Simulation summary

Within r2SCAN meta-GGA, orthorhombic Ni$_8$TiZr$_3$ (Immm, No. 71) is found to have a formation energy of -0.34 eV/atom.
Within SevenNet-l3i5+D3(BJ) (machine-learned potential), triclinic Hg$_2$Zn$_2$SeTe$_2$S (P1, No. 1) is found to have a formation energy of -0.32 eV/atom.
Within WC, orthorhombic Ga$_2$PdLaSi (Imm2, No. 44) (remark: doubtful: it includes the strain energy of another functional's geometry) is found to have a formation energy of -0.76 eV/atom.
rhombohedral Al$_2$Au$_3$ (R$\bar{3}$m, No. 166) was studied in r2SCAN+D4, where its formation energy equals -0.25 eV/atom.
tetragonal W$_8$Nb (I4/mmm, No. 139) was studied in HSE06 hybrid DFT (remark: doubtful: it includes the strain energy of another functional's geometry), where its formation energy equals -0.03 eV/atom.
Within mBEEF, tetragonal Ag$_6$GeSO$_8$ (I4$_1$/amd, No. 141) (remark: doubtful: it includes the strain energy of another functional's geometry) is found to have a formation energy of -0.93 eV/atom.
monoclinic TiZrSb$_2$ (P2$_1$, No. 4) was studied in DFT-LDA (remark: doubtful: it includes the strain energy of another functional's geometry), where its formation energy equals -0.65 eV/atom.
Within DFT-LDA, tetragonal Ti$_2$GeO$_6$ (P4$_2$/mnm, No. 136) (remark: doubtful: it includes the strain energy of another functional's geometry) is found to have a formation energy of -2.91 eV/atom.
Within r2SCAN+rVV10, trigonal VInCsCl$_6$ (P312, No. 149) (remark: not the ground state) is found to have a formation energy of -1.78 eV/atom.
Within HSE06 hybrid DFT, Na2TlPS4 (I-42m) is found to have a formation energy of -0.81 eV/atom.
La4AgPdNi6As8 (I-42m) was studied in MACE-MPA-0 (machine-learned potential), where its formation energy equals -0.83 eV/atom.
trigonal WHfC (P31m, No. 157) was studied in BEEF-vdW (remark: doubtful: it includes the strain energy of another functional's geometry), where its formation energy equals -0.42 eV/atom.
Within r2SCAN+SOC, BaPtZn (P-6m2) is found to have a formation energy of -0.69 eV/atom.
Within PET-MAD-S 1.6 (machine-learned potential), tetragonal Ir$_2$Y$_3$Mg (P4/mmm, No. 123) is found to have a formation energy of -0.68 eV/atom.
As measured, Sb2S3 (Pnma) has a formation enthalpy of -36 kcal/mol (298 K). Within r2SCAN+rVV10, stibnite Sb2S3 (Pnma) (remark: doubtful: it includes the strain energy of another functional's geometry) is found to have a formation energy of -0.37 eV/atom.
Within HSE06 hybrid DFT, orthorhombic AuZnRbTe$_2$ (Cmme, No. 67) is found to have a formation energy of -0.67 eV/atom.
Measurements on La2S3 (phase not stated) find a formation enthalpy of -1222.3 kJ/mol (298 K). Within WC, rhombohedral La$_2$S$_3$ (R$\bar{3}$c, No. 167) is found to have a formation energy of -2.19 eV/atom.
orthorhombic InV$_5$C$_2$ (Immm, No. 71) was studied in GGA-PBEsol, where its formation energy equals -0.32 eV/atom.
hexagonal AlMo$_2$Nb$_2$C$_3$ (P6$_3$/mmc, No. 194) was studied in GGA-PBEsol, where its formation energy equals -0.45 eV/atom.
Within HSE06 hybrid DFT, rhombohedral Zn$_4$CdSeTe$_4$ (R3m, No. 160) is found to have a formation energy of -0.63 eV/atom.
Within MACE-MPA-0 (machine-learned potential), LaY4 (R-3m) is found to have a formation energy of 0.02 eV/atom.
orthorhombic Al$_2$InAs$_3$ (Cmc2$_1$, No. 36) was studied in SevenNet-0 (machine-learned potential), where its formation energy equals -0.41 eV/atom.
Within PET-OMat-S (machine-learned potential), orthorhombic Bi$_3$YLa$_3$Sb (Amm2, No. 38) is found to have a formation energy of -1.05 eV/atom.
orthorhombic Cu$_2$SiS$_2$Se (Imm2, No. 44) was studied in GGA-PBEsol, where its formation energy equals -0.43 eV/atom.
cubic RhRuMgSi (F$\bar{4}$3m, No. 216) was studied in GGA-PBEsol, where its formation energy equals -0.61 eV/atom.
Within HSE06 hybrid DFT, Mg2SiSe4 (Fd-3m) is found to have a formation energy of -0.90 eV/atom.
Within GGA-PBEsol, La8Bi2Sb3AsTe2 (P-1) is found to have a formation energy of -1.35 eV/atom.
monoclinic HgAu$_2$SiSTe$_2$Se (Cm, No. 8) was studied in r2SCAN meta-GGA, where its formation energy equals -0.16 eV/atom.
Within SCAN+rVV10, tetragonal NiCaGe (P4/nmm, No. 129) (remark: doubtful: it includes the strain energy of another functional's geometry) is found to have a formation energy of -0.60 eV/atom.
Within optPBE-vdW, hexagonal Ga$_3$PdAgRhY$_3$ (P$\bar{6}$, No. 174) is found to have a formation energy of -0.74 eV/atom.
orthorhombic Cd$_2$Mg$_2$RbKCs$_2$Sb$_4$ (Fmm2, No. 42) was studied in GGA-PBEsol, where its formation energy equals -0.51 eV/atom.
Within r2SCAN meta-GGA, orthorhombic Bi$_3$Ca$_8$AsO$_2$ (Amm2, No. 38) is found to have a formation energy of -1.79 eV/atom.